r2SCAN+U run on BMnNiO₄ in Pc finished: elastic constant C44 = 101 GPa, elastic constant C55 = 59.7 GPa, elastic constant C66 = 49.6 GPa, elastic constant C15 = 12.8 GPa, elastic constant C25 = 0.9 GPa, elastic constant C35 = 22.7 GPa
r2SCAN meta-GGA run on CaNiY in Cmcm finished: elastic constant C44 = 30.2 GPa, elastic constant C55 = 17.9 GPa, elastic constant C66 = 18.2 GPa
r2SCAN+U run on InMn₂O₅ in Pbam finished: elastic constant C44 = 57.0 GPa, elastic constant C55 = 77.9 GPa, elastic constant C66 = 74.8 GPa
r2SCAN meta-GGA run on AlHf₂Pd₄Zn in P3̄m1 finished: elastic constant C11 = 238 GPa, elastic constant C12 = 137 GPa, elastic constant C13 = 115 GPa, elastic constant C33 = 256 GPa, elastic constant C44 = 41.6 GPa, elastic constant C14 = 4.5 GPa
r2SCAN meta-GGA run on GaRhZr₄ in I422 finished: elastic constant C11 = 189 GPa, elastic constant C12 = 105 GPa, elastic constant C13 = 93.3 GPa, elastic constant C33 = 173 GPa, elastic constant C44 = 47.6 GPa, elastic constant C66 = 19.7 GPa
r2SCAN+rVV10 run on P₁₅Sr in P1̄ finished: elastic constant C45 = -1.4 GPa, elastic constant C46 = -4.4 GPa, elastic constant C56 = -8.3 GPa
r2SCAN meta-GGA run on VW6Mo in P4/mmm finished: elastic constant C11 = 482 GPa, elastic constant C12 = 225 GPa, elastic constant C13 = 191 GPa, elastic constant C33 = 524 GPa, elastic constant C44 = 128 GPa, elastic constant C66 = 166 GPa
r2SCAN meta-GGA run on Sc6BiAs2S3 in C2/m finished: elastic constant C11 = 187 GPa, elastic constant C12 = 38.4 GPa, elastic constant C13 = 40.0 GPa, elastic constant C22 = 160 GPa, elastic constant C23 = 65.4 GPa, elastic constant C33 = 160 GPa
r2SCAN+rVV10 run on La6GeBi2Te3 in C2/m finished: elastic constant C46 = -9.5 GPa
r2SCAN meta-GGA run on BaF₈Sc₂ in C2 finished: elastic constant C46 = -14.0 GPa
r2SCAN meta-GGA run on Y4GaAl12 in Im-3m finished: elastic constant C11 = 91.8 GPa, elastic constant C12 = 64.5 GPa, elastic constant C44 = 41.7 GPa
r2SCAN meta-GGA run on Cu2PO4 in P-1 finished: elastic constant C44 = 24.9 GPa, elastic constant C55 = 27.1 GPa, elastic constant C66 = 46.5 GPa, elastic constant C14 = 2.6 GPa, elastic constant C15 = 6.7 GPa, elastic constant C16 = -38.6 GPa
r2SCAN meta-GGA run on SrMnFeC2 in I-4m2 finished: elastic constant C11 = 237 GPa, elastic constant C12 = 15.1 GPa, elastic constant C13 = 42.0 GPa, elastic constant C33 = 166 GPa, elastic constant C44 = 28.6 GPa, elastic constant C66 = 109 GPa
r2SCAN meta-GGA run on Ca₃CoN₃ in P6₃/m finished: elastic constant C11 = 148 GPa, elastic constant C12 = 41.6 GPa, elastic constant C13 = 51.8 GPa, elastic constant C33 = 180 GPa, elastic constant C44 = 47.9 GPa
r2SCAN meta-GGA run on AgO₈S₂Sb in R3̄ finished: elastic constant C11 = 75.3 GPa, elastic constant C12 = 49.9 GPa, elastic constant C13 = 33.9 GPa, elastic constant C33 = 46.2 GPa, elastic constant C44 = 27.1 GPa, elastic constant C14 = 2.8 GPa
r2SCAN+rVV10 run on O₂₁S₆Sb₂ in P1̄ finished: elastic constant C11 = 66.7 GPa, elastic constant C12 = 17.3 GPa, elastic constant C13 = 15.9 GPa, elastic constant C22 = 45.0 GPa, elastic constant C23 = 19.1 GPa, elastic constant C33 = 33.0 GPa
r2SCAN meta-GGA run on ordered W₀.₇₅Mo₀.₂₅ in Cmmm finished: elastic constant C11 = 541 GPa, elastic constant C12 = 195 GPa, elastic constant C13 = 192 GPa, elastic constant C22 = 507 GPa, elastic constant C23 = 226 GPa, elastic constant C33 = 506 GPa
r2SCAN meta-GGA run on CuO₆SbSn in P4₂nm finished: elastic constant C11 = 251 GPa, elastic constant C12 = 170 GPa, elastic constant C13 = 137 GPa, elastic constant C33 = 426 GPa, elastic constant C44 = 104 GPa, elastic constant C66 = 187 GPa
r2SCAN+U run on NaMn6(P3O10)(P2O7)2 in P21/m finished: elastic constant C11 = 139 GPa, elastic constant C12 = 57.5 GPa, elastic constant C13 = 82.9 GPa, elastic constant C22 = 132 GPa, elastic constant C23 = 60.5 GPa, elastic constant C33 = 197 GPa
r2SCAN meta-GGA run on Cu₄Si₂Zr₃ in P6̄2m finished: elastic constant C11 = 235 GPa, elastic constant C12 = 88.5 GPa, elastic constant C13 = 118 GPa, elastic constant C33 = 235 GPa, elastic constant C44 = 119 GPa
r2SCAN meta-GGA run on AgF₆PdZn in C2/c finished: elastic constant C11 = 89.5 GPa, elastic constant C12 = 56.8 GPa, elastic constant C13 = 38.4 GPa, elastic constant C22 = 109 GPa, elastic constant C23 = 45.7 GPa, elastic constant C33 = 45.7 GPa
r2SCAN+rVV10 run on CsH₂P in Imm2 (remark: elastically unstable) finished: elastic constant C11 = 15.3 GPa, elastic constant C12 = 12.3 GPa, elastic constant C13 = 1.1 GPa, elastic constant C22 = 26.2 GPa, elastic constant C23 = 2.7 GPa, elastic constant C33 = 31.7 GPa
r2SCAN+rVV10 run on C₂₂H₂₄Eu₂O₁₆ in P1̄ finished: elastic constant C45 = 0.2 GPa, elastic constant C46 = -1.8 GPa, elastic constant C56 = -0.8 GPa
r2SCAN meta-GGA run on Ca₄GaSn₃ in Pmm2 finished: elastic constant C44 = 19.3 GPa, elastic constant C55 = 30.3 GPa, elastic constant C66 = 36.4 GPa